DFT results

1. ordered Zr₀.₅Ti₁.₅Co [Cmcm, no. 63]: r2SCAN 4d orbital population per Zr atom (occupied states) 3.2, barycentre of the filled part of the Zr 4d band referenced to the Fermi energy -1.80 eV, 3d orbital population per Ti atom (occupied states) 2.9, barycentre of the filled part of the Ti 3d band referenced to the Fermi energy -1.68 eV, 3d orbital population per Co atom (occupied states) 7.9, barycentre of the filled part of the Co 3d band referenced to the Fermi energy -2.12 eV
2. KP₂PuS₇ [P2₁/c, no. 14]: r2SCAN 3p orbital population per K atom (occupied states) 6.0, normalized first moment of the occupied K 3p projected density of states about the VBM -13.88 eV, 6d orbital population per Pu atom (occupied states) 1.9, 5f orbital population per Pu atom (occupied states) 5.3, normalized first moment of the occupied Pu 5f projected density of states about the VBM -0.66 eV, 3p orbital population per P atom (occupied states) 2.8
3. Sr2AcRuO6 [P21/c]: r2SCAN 6d orbital population per Ac atom (occupied states) 1.2, normalized first moment of the occupied Ac 6d projected density of states about the VBM -2.71 eV, 5f orbital population per Ac atom (occupied states) 0.5, normalized first moment of the occupied Ac 5f projected density of states about the VBM -2.05 eV, 4d orbital population per Ru atom (occupied states) 5.5, normalized first moment of the occupied Ru 4d projected density of states about the VBM -3.89 eV
4. ordered Hf₀.₅Ti₀.₅N [P4/mmm, no. 123]: r2SCAN 5d orbital population per Hf atom (occupied states) 2.3, barycentre of the filled part of the Hf 5d band referenced to the Fermi energy -5.06 eV, 3d orbital population per Ti atom (occupied states) 2.5, barycentre of the filled part of the Ti 3d band referenced to the Fermi energy -3.51 eV, 2p orbital population per N atom (occupied states) 4.2, barycentre of the filled part of the N 2p band referenced to the Fermi energy -5.60 eV